slab model of the orthorhombic Pca21 Hf0.5Zr0.5O2 (011) surface (free-standing, 7 cation layers), polar axis along c, alternating Hf and Zr planes, clean surfaces by PBEsol on r²SCAN+rVV10 geometries (remark: not checked against measurements; includes the effect of the field from its faces' net charge; it may have no barrier to the lower form; only metastable) => excess energy per surface area (mean of both faces, relative to the crystal) 1.679 J/m², energy relative to the bulk monoclinic (P21/c) phase 616.3 meV per cation
free-standing (011)-oriented film of polar orthorhombic HfO2 (Pmn21, 5 cation layers thick), indexed on a 3.4 × 5.1 × 3.8 Å cell, with 1 × (OH⁻ added on the positive face and H⁺ added on the negative face) per 43 Å² cell, faces named by its polarization as cut by LDA on r²SCAN+rVV10 geometries (remark: not checked against measurements; the film left that phase as it relaxed, and what it became depends on the search) => excess energy per surface area (mean of both faces, relative to the crystal and free H2O at 0 K) 0.984 J/m², energy relative to the bulk monoclinic (P21/c) phase and free H2O at 0 K 367.7 meV per cation
slab model of the orthorhombic Pca21 ZrO2 (001) surface (free-standing, 6 cation layers), polar axis c, each side gains 2 HF for every 27 Å² cell, face names follow the film's polarization when cut by PBEsol on r²SCAN+rVV10 geometries (remark: not checked against measurements; the film left that phase as it relaxed, and what it became depends on the search) => excess energy per surface area (mean of both faces, relative to the crystal and free HF at 0 K) -1.020 J/m², energy relative to the bulk monoclinic (P21/c) phase and free HF at 0 K -230.9 meV per cation
free-standing (100) film of 2 cation layers cut from body-centred tetragonal (P42/mnm) AlN, indexing cell: 5.3 × 5.3 × 3.1 Å, adsorbates: none by HSE06 on r²SCAN+rVV10 geometries (remark: not checked against measurements; the film left that phase as it relaxed, and what it became depends on the search) => excess energy per surface area (mean of both faces, relative to the crystal) 1.343 J/m², energy relative to the bulk wurtzite (P63mc) phase 751.4 meV per cation, magnitude of the difference between its faces' vacuum levels 0.00 eV